Simulation summary

## Cl6 Fr5 Tl1 (space group No. 12)
r2SCAN+rVV10 results
EFG Vzz (Tl): 1.11 ×10²¹ V/m²
asymmetry parameter of the electric field gradient at Tl: 0.18

## Mg2In2Sn (space group C2/c)
r2SCAN results
EFG Vzz (Mg): 0.22 ×10²¹ V/m²
asymmetry parameter of the electric field gradient at Mg: 0.78
abs(CQ) for Mg: 1.05 MHz
highest-frequency Mg NQR line: 0.287 MHz
EFG Vzz (In): 5.48 ×10²¹ V/m²
asymmetry parameter of the electric field gradient at In: 0.71

## Ba2 O6 Pd1 Th1 (space group No. 225)
r2SCAN results
EFG Vzz (Ba): 0.00 ×10²¹ V/m²
EFG Vzz (Pd): 0.00 ×10²¹ V/m²
EFG Vzz (Th): 0.00 ×10²¹ V/m²
EFG Vzz (O): 9.29 ×10²¹ V/m²
asymmetry parameter of the electric field gradient at O: 0.00
abs(CQ) for O: 5.75 MHz

## Cu1 F6 Ni1 Rh1 (space group No. 102)
r2SCAN+U results
EFG Vzz (Cu): 6.37 ×10²¹ V/m²
asymmetry parameter of the electric field gradient at Cu: 0.23
abs(CQ) for Cu: 33.9 MHz
highest-frequency Cu NQR line: 17.1 MHz
EFG Vzz (Ni): -2.64 ×10²¹ V/m²
asymmetry parameter of the electric field gradient at Ni: 0.05

## Bi4 Nb5 (space group No. 87)
r2SCAN results
EFG Vzz (Bi): -36.2 ×10²¹ V/m²
asymmetry parameter of the electric field gradient at Bi: 0.19
abs(CQ) for Bi: 370 MHz
highest-frequency Bi NQR line: 61.4 MHz

## Ag3 Bi3 Se8 Sn1 (space group No. 166)
r2SCAN+rVV10 results
EFG Vzz (Sn): -1.08 ×10²¹ V/m²
asymmetry parameter of the electric field gradient at Sn: 0.00

## Ac1 Rb1 S3 Sn1 (space group No. 11)
r2SCAN+rVV10 results
EFG Vzz (Sn): -13.9 ×10²¹ V/m²
asymmetry parameter of the electric field gradient at Sn: 0.07

## MoCoNi2 (space group I-4m2)
r2SCAN results
EFG Vzz (Mo): 2.90 ×10²¹ V/m²
asymmetry parameter of the electric field gradient at Mo: 0.00
abs(CQ) for Mo: 1.54 MHz
highest-frequency Mo NQR line: 0.463 MHz
EFG Vzz (Co): -0.49 ×10²¹ V/m²
asymmetry parameter of the electric field gradient at Co: 0.00

## Cu2InCrO4 (space group P-3m1)
r2SCAN+U results
EFG Vzz (Cu): -8.35 ×10²¹ V/m²
asymmetry parameter of the electric field gradient at Cu: 0.00
abs(CQ) for Cu: 44.4 MHz
highest-frequency Cu NQR line: 22.2 MHz
EFG Vzz (In): 3.46 ×10²¹ V/m²
asymmetry parameter of the electric field gradient at In: 0.00

## Ti3CS (space group Cmcm)
r2SCAN results
EFG Vzz (C): -0.61 ×10²¹ V/m²
asymmetry parameter of the electric field gradient at C: 0.20
EFG Vzz (S): 3.82 ×10²¹ V/m²
asymmetry parameter of the electric field gradient at S: 0.66
abs(CQ) for S: 6.42 MHz
highest-frequency S NQR line: 3.44 MHz

## FeRu4ZnGa2 (space group P4/mmm)
r2SCAN results
EFG Vzz (Fe): -0.29 ×10²¹ V/m²
asymmetry parameter of the electric field gradient at Fe: 0.88
EFG Vzz (Ru): 1.91 ×10²¹ V/m²
asymmetry parameter of the electric field gradient at Ru: 0.36
abs(CQ) for Ru: 21.3 MHz
highest-frequency Ru NQR line: 6.23 MHz

## CaReO4 (space group Pbcn)
r2SCAN results
EFG Vzz (Ca): -1.44 ×10²¹ V/m²
asymmetry parameter of the electric field gradient at Ca: 0.07
abs(CQ) for Ca: 1.43 MHz
highest-frequency Ca NQR line: 0.305 MHz
EFG Vzz (Re): 10.2 ×10²¹ V/m²
asymmetry parameter of the electric field gradient at Re: 0.98

## Ag1 Cs1 F6 Ir1 (space group No. 5)
r2SCAN results
EFG Vzz (Cs): -5.55 ×10²¹ V/m²
asymmetry parameter of the electric field gradient at Cs: 0.45
abs(CQ) for Cs: 0.460 MHz
highest-frequency Cs NQR line: 0.097 MHz
EFG Vzz (Ag): 6.31 ×10²¹ V/m²
asymmetry parameter of the electric field gradient at Ag: 0.60

## Au1 Sb1 Sn4 (space group No. 63)
r2SCAN results
EFG Vzz (Sb): -8.11 ×10²¹ V/m²
asymmetry parameter of the electric field gradient at Sb: 0.41
abs(CQ) for Sb: 106 MHz
highest-frequency Sb NQR line: 31.0 MHz

## Sr4BiS2 (space group Cmcm)
r2SCAN+rVV10 results
EFG Vzz (Bi): -36.5 ×10²¹ V/m²
asymmetry parameter of the electric field gradient at Bi: 0.46
abs(CQ) for Bi: 373 MHz
highest-frequency Bi NQR line: 61.0 MHz
EFG Vzz (S): 1.39 ×10²¹ V/m²
asymmetry parameter of the electric field gradient at S: 0.40

## Ca2 Ga3 Ir4 Zn1 (space group No. 115)
r2SCAN results
EFG Vzz (Ca): 0.20 ×10²¹ V/m²
asymmetry parameter of the electric field gradient at Ca: 0.23
abs(CQ) for Ca: 0.196 MHz
highest-frequency Ca NQR line: 0.042 MHz
EFG Vzz (Zn): -0.14 ×10²¹ V/m²
asymmetry parameter of the electric field gradient at Zn: 0.00

## Ag2 Cu1 F6 H1 (space group No. 31)
r2SCAN+U results
EFG Vzz (Ag): 10.2 ×10²¹ V/m²
asymmetry parameter of the electric field gradient at Ag: 0.73
EFG Vzz (Cu): -14.7 ×10²¹ V/m²
asymmetry parameter of the electric field gradient at Cu: 0.04
abs(CQ) for Cu: 78.4 MHz
highest-frequency Cu NQR line: 39.2 MHz

## C14H10IN (space group No. 9)
r2SCAN+rVV10 results
EFG Vzz (N): -7.97 ×10²¹ V/m²
asymmetry parameter of the electric field gradient at N: 0.08
abs(CQ) for N: 3.94 MHz
highest-frequency N NQR line: 3.03 MHz
EFG Vzz (I): 118 ×10²¹ V/m²
asymmetry parameter of the electric field gradient at I: 0.07

## Bi1 I1 Ra1 Sr1 (space group No. 160)
r2SCAN+rVV10 results
EFG Vzz (Ra): 6.70 ×10²¹ V/m²
asymmetry parameter of the electric field gradient at Ra: 0.00
EFG Vzz (Sr): 3.79 ×10²¹ V/m²
asymmetry parameter of the electric field gradient at Sr: 0.00
abs(CQ) for Sr: 28.0 MHz
highest-frequency Sr NQR line: 4.66 MHz

## CsPb(CO3)2 (space group C2/c)
r2SCAN results
EFG Vzz (C): 2.78 ×10²¹ V/m²
asymmetry parameter of the electric field gradient at C: 0.20

## Mg3Pd3In2 (space group Immm)
r2SCAN results
EFG Vzz (In): -8.44 ×10²¹ V/m²
asymmetry parameter of the electric field gradient at In: 0.42
abs(CQ) for In: 158 MHz
highest-frequency In NQR line: 25.9 MHz

## Ag4 Sr1 Zn2 (space group No. 139)
r2SCAN results
EFG Vzz (Zn): 0.26 ×10²¹ V/m²
asymmetry parameter of the electric field gradient at Zn: 0.00
abs(CQ) for Zn: 0.773 MHz
highest-frequency Zn NQR line: 0.232 MHz

## Al2 Ir3 V1 (space group No. 123)
r2SCAN results
EFG Vzz (V): 0.76 ×10²¹ V/m²
asymmetry parameter of the electric field gradient at V: 0.30
abs(CQ) for V: 0.960 MHz
highest-frequency V NQR line: 0.204 MHz
EFG Vzz (Al): -0.26 ×10²¹ V/m²
asymmetry parameter of the electric field gradient at Al: 0.02

## Ru6 Sc1 Ta5 (space group No. 65)
r2SCAN results
EFG Vzz (Sc): 0.21 ×10²¹ V/m²
asymmetry parameter of the electric field gradient at Sc: 0.27
abs(CQ) for Sc: 1.12 MHz
highest-frequency Sc NQR line: 0.237 MHz